## bond scission in Mo(NH$_2$)F$_5$* to give MoF$_5$* and NH$_2$* on a β-Mo$_2$N(001) slab terminated by Mo and N atoms
r²SCAN+rVV10//rev-vdW-DF2 results
remark: this method puts whole depositions too far uphill; may include the slab's own magnetism
reaction energy E$_{rxn}$, non-interacting separate adsorbates: -1.84 eV

## gas-phase abstraction from RuOF$_4$ by atomic hydrogen to form RuOF$_3$ and HF
ωB97X-D3(BJ) results
Hirshfeld charge of Ru in the first product: 0.94 e
H-F distance (new bond, second product): 0.93 Å
H-F Mayer BO (bond formed, product 2): 0.97

## amorphous phase of In-Ga-Zn-O with 10:1:1 cation stoichiometry, In atom (bonded to 5 O; 3.86 Å from the defect) at an O vacancy (charge 0; the missing O was bonded to 2 In and 1 Ga; nearest metals In at 1.7 Å, In at 1.8 Å, Ga at 2.2 Å, In at 3.6 Å and Zn at 3.8 Å)
HSE06 on r²SCAN geometries results
remark: such values missed their lab check, which had only other elements; a learned potential made the glass; it may ionize in a larger cell
¹¹⁵In nuclear quadrupole coupling constant (C_Q): -127 MHz

## AlHI on Al-terminated Al$_3$Ti(110)
RPBE//rev-vdW-DF2 results
remark: the same calculation in rev-vdW-DF2 missed its lab check
ΔE$_{form}$ with Al(s) and HI(g) as reference states: -1.53 eV

## gaseous Zn(OtBu)2
PBE0-D3(BJ) results
Zn-O bond distance, center to ligand: 1.758 Å
intrinsic atomic orbital charge on the central Zn: 1.41 e
Bader partial charge on the Zn centre: 1.21 e

## MgCp2 adsorbed on bare W(110), coverage 0.88 per nm², intact
r²SCAN+rVV10 results
remark: this method missed its lab check; partly dissociated, with a bond stretched by over 18%
adsorption energy E$_{ads}$ (negative = exothermic): -3.01 eV

## RP Ca$_3$Hf$_2$O$_7$, (001) film at -2% biaxial strain, space group Cmc21, the ideal Ruddlesden-Popper cell's axes a ≤ b
DFT (LDA) results
remark: not checked against measurements
a-axis length: 3.886 Å
lattice parameter b: 3.886 Å
cell length c: 19.840 Å
formula unit volume V$_{fu}$: 149.83 Å3
mean angle subtended at a shared anion by adjacent octahedral cations: 144.8 deg

## alpha-cristobalite SiO$_2$ (101) surface carrying 4.9 × 10¹⁴ single silanols/cm², band of the Hf-Cl stretch of Cl bonded to Hf (2 modes per cell) at the reacting site after the step O-HfCl3* + H2S → O-HfCl2(SH)* + HCl (earlier: HfCl4 binds at O-H and loses Cl as HCl), 1.6 nm² cell
rev-vdW-DF2 results
remark: the product may have lower forms
mean bond length ⟨r⟩ of the stretching bonds: 2.350 Å

## gallium mononitride (GaN), interstitial tungsten atom, charge +3, spin 1/2, about Cs symmetry, nucleus: Ga with 4 N at 1.88 to 2.10 Å and 1 Ga at 2.49 Å, 3.75 Å from the atom with the most spin, mean of 2 alike
DD-PBE0 on HSE06 geometries results
⁶⁹Ga quadrupole coupling constant: -47.0 MHz
net unpaired spin inside the atomic Voronoi polyhedron: 0.004 electrons

## single pseudomorphic atomic layer of Al on Ru(0001)
r²SCAN+rVV10 results
remark: the added element's arrangement is assumed
vacuum work function: 4.44 eV

## gaseous TeMe, name: methyltellurium
binary-encounter-Bethe (BEB) theory on Hartree-Fock orbitals with an ωB97M-V threshold results
remark: not checked against measurements
electron-impact ionisation rate coefficient for Maxwellian electrons at kT = 2 eV: 7.1e-16 m³/s
electron-impact ionisation rate coefficient for Maxwellian electrons at kT = 3 eV: 4.1e-15 m³/s
electron-impact ionisation rate coefficient for Maxwellian electrons at kT = 5 eV: 2e-14 m³/s
electron-impact ionisation rate coefficient for Maxwellian electrons at kT = 10 eV: 7.9e-14 m³/s

## gas-phase dissociation Nb(NtBu)(NEt2)2 → Nb(NEt2)2 + NtBu
r²SCAN-D4//ωB97X-D3(BJ) results
remark: not checked against measurements
ΔE$_{diss}$(0 K): 5.18 eV

## vitreous Ta$_3$N$_5$, reaction Ta-N + HF → Ta-F + H-N of one molecule with one Ta-N bond, at one 1.96 Å bond picked for a low transition state, with the attacked Ta bonded to 5 N, and the leaving N to 3 Ta at angles of 98° and 151° to the bond, in the product
r²SCAN+rVV10 results
remark: a learned potential made the glass; other bonds change too; the molecule falls apart with no barrier; the attacked bond doesn't fully break
Ta···N separation of the attacked centre and the leaving atom: 2.10 Å
distance between the attacked Ta and the F of the molecule: 2.01 Å
distance between the attacking molecule's fluorine and the transferring hydrogen: 2.02 Å
interatomic distance between the departing N and the migrating H: 1.04 Å

## the gas-phase reaction Ir(C5Me5)(CO)2 + NH3 → Ir(NH2)(CO)2 + C5Me5H
CCSD(T)//PBE0-D3(BJ) results
remark: not checked against measurements
enthalpy change of the reaction at 298 K: 167.8 kJ mol⁻¹

## SiO$_2$ over Si$_3$N$_4$, N atom (bonded to 2 Si at 1.62 to 1.65 Å with an angle of 140°; 3.2 Å from the defect's centre; 2.5 Å into the amorphous Si3N4 from the interface) at a Si dangling bond (backed by two N and one O) (charge -1; 0.2 Å into the amorphous Si3N4 from the interface) in a stack
hybrid DFT (HSE06) results
remark: one small model of the interface
ground-state IAO charge of N: -1.17 e

## InGaZnO$_4$ (amorphous, low density, 4.75 g/cm³), O atom (neighbours Ga at 1.85 Å (which has 4 O), Zn at 2.00 Å (4 O), In at 2.11 Å (5 O)), defect-free, quenched sample 1, 1 eV broadening, energy scale calibrated to ZnO's measured peak
r²SCAN with a full core hole results
remark: such values missed their lab check; a learned potential made the glass
O K-edge XANES onset energy at σ = 0.25 Mb: 531.47 eV
O K-edge XAS intensity-weighted average energy (IWAE, 528–548 eV): 538.41 eV
location of the 1st of 3 maxima in the O K-edge absorption cross-section: 533.8 eV
hν at the 2nd of 3 O K-edge absorption maxima: 536.8 eV
O K-edge photoabsorption peak location (no. 3 of 3): 538.9 eV